* Ta3C2 (space group Cmcm): DFT (r2SCAN) formation energy per atom -0.51 eV atom⁻¹
* RbClO4 (space group I41/amd): DFT (r2SCAN) formation energy per atom -0.73 eV atom⁻¹; vs experiment: RbClO4 (Pnma): formation enthalpy = -100.87 kcal/mol (298 K)
* LiCuSe (space group P4/nmm): DFT (r2SCAN) formation energy per atom -0.72 eV atom⁻¹
* Mn2Fe3VO8 (space group R-3m): r²SCAN+U formation energy per atom -1.97 eV atom⁻¹
* LiSiP (space group Cmcm): LAK formation energy per atom -0.42 eV atom⁻¹
* Ni3Ru2Re2O12 (space group C2/m): DFT (PBE) formation energy per atom -1.09 eV atom⁻¹
* AuVF6 (space group P2/m): r²SCAN+U formation energy per atom -2.21 eV atom⁻¹
* NaPbCu2F7 (space group Cc): DFT (r2SCAN) formation energy per atom -2.23 eV atom⁻¹